DFT results

The reaction O-Fe(iPr-amd)* + HCOOH → O-Fe(O2CH)* + HiPr-amd (co-reactant's ligand exchange; following O-H* + Fe(iPr-amd)2 → O-Fe(iPr-amd)* + HiPr-amd; the grafted Fe is bonded to one O and one OH of the surface; iPr-amd = N,N'-diisopropylacetamidinato) on alpha-cristobalite SiO2 (101) surface, single silanol coverage 4.9 /nm² (in-plane supercell area 1.63 nm²) was studied in ωB97M-V//r2SCAN+rVV10 (remark: r2SCAN+rVV10 missed its lab check on barriers; a lower path may exist), where its activation energy from the adsorbed state equals 0.06 eV, its TS energy vs. separated reactants equals -0.58 eV, its reverse activation energy from the adsorbed products equals 0.65 eV and its overall barrier height, largest energy difference between any state and a later, higher one, counting desorption equals 1.35 eV. the aqueous cleavage of the Si-O bond of Si(OH)3-OB(OH)3⁻ (a cluster model of borosilicate glass) by F⁻ with NH4⁺ (with 3 extra water molecules treated explicitly, 1 mol L⁻¹ preassembled etchant, via an associative pathway) was studied in PBE0-D3(BJ)/SMD//B3LYP-D4 (remark: this method missed its lab check), where its Gibbs free energy barrier at 25 °C (largest rise from the reactants or any preceding minimum) equals 52.4 kJ/mol and its log₁₀(k_TST/s⁻¹) per bond (25 °C, [preassociated etchant] = 1 M) equals 3.6. Interstitial W in Ga3AlP4 in P-43m (an ordered alloy) was studied in DFT-HSE06 (remark: a lower state may be missing; spin-orbit coupling matters here, and is left out; less sure for a partly filled d or f shell; this method missed its lab check), where its E(+2/+1) - E_VBM equals 0.59 eV, its E_CBM - E(+2/+1) equals 1.70 eV, its E(+1/0) - E_VBM equals 1.16 eV and its E_CBM - E(+1/0) equals 1.12 eV. A surface O atom (bonded to H and Hf, and to Ta of the adsorbate; 0.2 Å above the adsorbate-free surface's top heavy atom) beside the adsorbed product of the step O-H* + Ta(NtBu)(NEt2)3 → O-Ta(NtBu)(NEt2)2* + HNEt2 on HfO2 (amorphous, 6.7 surface OH per nm²) (surface concentration Γ = 0.84 nm⁻²) was studied in r2SCAN ΔSCF on r2SCAN+rVV10 geometries (remark: its lab check passed, but had no case like this; one small patch, and a learned potential made the glass; the product may have lower forms), where its O 1s core ionization energy (relative to the vacuum level of the surface with no adsorbate, calibrated using one experimental peak) equals 536.42 eV, its O 1s CLS relative to the substrate component equals 2.07 eV, its initial-state component of the O 1s binding energy shift with respect to the substrate line equals 1.13 eV and its final-state term of ΔEB(O 1s) relative to the substrate peak equals 0.94 eV. Within rev-vdW-DF2, the elementary step IrCl(CO)3* → IrCl(CO)2* + CO* on Ir(111) at an O precoverage of 7.8 nm⁻² (slab cell with a surface area of 1.03 nm²) (remark: this method missed its lab check on clean surfaces' barriers; the layer rearranges into a higher form than its reference, and a lower one may exist) is found to have a barrier height from the adsorbed reactant to the transition state of 0.38 eV, an Ea,app (from the gas-phase reactant) of -1.58 eV and a transition-state destabilisation relative to the clean surface, both energies referenced to the gas (positive = less stable) of 1.73 eV. Within HISS, interstitial H near the Al2O3–InP(001) interface (In-terminated InP) (6.1 Å into the InP from interface 2, the lower cation-terminated (001) face of InP against Al2O3, bonded to 1 P at charge +1, bonded to 1 In at charge -1, Fermi level at the VBM of InP, against H2 molecules) (remark: one site in one model; its depth differs with its charge; not checked against measurements) is found to have an E_form(q = -1) of 2.96 eV. the gas-phase dissociation Mg(NHMe)(NEtMe) → Mg(NHMe) + NEtMe was studied in r2SCAN-D4//ωB97X-D3(BJ) (remark: not checked against measurements), where its bond dissociation energy at 0 K equals 2.66 eV. A pair made of a substitutional Al dopant and an interstitial O atom (Al_Ge–O_i) in Ge (at the measured lattice, charge -1, Cs symmetry, atom: the defect's O, with 1 Al and 1 Ge as neighbours) was studied in DFT-r2SCAN, where its ∠Al–O–Ge equals 135 °. a gallium vacancy near the interface of SiO2 with the (1-100) surface of GaN (distance from interface 2 into GaN = 1.5 Å, 4 bonds to N) was studied in DFT-r2SCAN (remark: one site in one model; the same calculation in HSE06 missed its lab check), where its defect transition level (0/-1) above EV of GaN equals 0.84 eV and its defect transition level (-1/-2) above EV of GaN equals 1.29 eV. An H atom (neighbours In at 1.86 Å (which has 4 O), In at 1.97 Å (5 O); nearest O at 2.64 and 2.74 Å) at an O vacancy holding one H (charge -1; as H on metal; the missing O was bonded to 4 In; nearest metals In at 2.0 Å, In at 2.1 Å, In at 2.3 Å, In at 2.4 Å and In at 3.8 Å) in In-Ga-O in the amorphous phase (In:Ga at. ratio 1:1) was studied in HSE06 on r2SCAN geometries (remark: such values missed their lab check, which had only other elements; a learned potential made the glass; it may ionize in a larger cell; metals trap two of the electrons, and in HSE06 such forms are almost never as stable as charge +1), where its quadrupolar coupling C_Q(²H) equals 0.049 MHz and its EFG asymmetry parameter η equals 0.45. Tc at the Si position (Tc_Si) in beta-Si3N4 (spin magnetic moments of 1 and 0 μB in charge states 0 and -1, respectively) was studied in DD-r2SCAN (remark: such values missed their lab check), where its Eem for electron capture at q = 0 (vertical, if radiative) equals 2.58 eV, its E_abs for electron photoemission to the conduction band from q = -1 (vertical) equals 3.97 eV, its classical (Franck-Condon) emission energy for radiative hole capture at charge -1 equals 2.99 eV and its vertical photoionization energy for hole emission from charge state 0 equals 4.37 eV. Within rev-vdW-DF2, Mo(NH)(PF3)4* → Mo(NH)(PF3)3* + PF3* on the Mo/N-terminated β-Mo2N(001) surface (remark: further bonds break past the saddle) is found to have a length of the breaking Mo-P bond in the transition state of 3.65 Å, a modulus of the imaginary harmonic frequency of the transition structure on a rigid slab of 80 cm⁻¹, a Q_ads^TS (Bader, net) of -2.01 e and a ΔE_ZPE‡ for the forward reaction of -0.04 eV. Within optB88-vdW//rev-vdW-DF2, adsorbed Al(C2H5)I2 on the Al/Cu-terminated (001) facet of the η2 phase of CuAl (lattice parameters a > c > b) (remark: the same calculation in rev-vdW-DF2 missed its lab check) is found to have an adsorption energy ΔE_ads (exothermic negative) of -2.42 eV and a formation energy referenced to solid Al and gas-phase CH4, HI and H2 of -3.18 eV. interstitial O near the interface of amorphous HfO2 on amorphous Al2O3 (1.7 Å into the amorphous Al2O3 from interface 1, bonded to 2 Al + 1 Hf at charge +2, bonded to 3 Al at charge -2) was studied in DFT-HSE06 (remark: one site in one model; a metastable level; its depth differs with its charge; this method missed its lab check; includes rebonding), where its vertical charge transition level above the VBM of amorphous HfO2 (charge -1 → 0) equals -0.03 eV, its lattice relaxation energy following the vertical -1 → 0 transition equals 2.55 eV and its ΔQ (0/-1) equals 9.7 amu^½ Å. the aqueous cleavage of the Si-Si bond of Si(OH)3-Si(SiH3)2GeH3 (a cluster model of SiGe) by OH⁻ (3 further explicit waters, etchant at 1 mol/L, associative path) was studied in ωB97M-V/SMD//B3LYP-D4 (remark: this method missed its lab check), where its electronic energy of the reactant complex relative to the isolated reactants equals -104.1 kJ/mol, its electronic energy of TS1 (Si–O bond formation and H transfer) relative to the separated reactants equals -47.8 kJ/mol, its electronic energy ΔE of the first intermediate (an adduct) with the separated reactants as zero equals -80.5 kJ/mol, its ΔE‡_elec (separated reactants → TS2, Si–Si bond rupture) equals -80.9 kJ/mol, its ΔEel(separated reactants → IM2, bond broken and new group on the central atom) equals -136.7 kJ/mol and its E_elec(TS3, H transfer) − ΣE_elec(isolated reactants) equals -95.2 kJ/mol. Within PW6B95-D3(BJ)//ωB97X-D3(BJ), the ligand redistribution RhCl3(g) + SiH2I2(g) → RhCl2I(g) + SiH2ClI(g) (remark: not checked against measurements; a ground state's spin is unsure) is found to have an enthalpic barrier at 298 K from infinitely separated reactants along the singlet reaction path of -70.5 kJ/mol.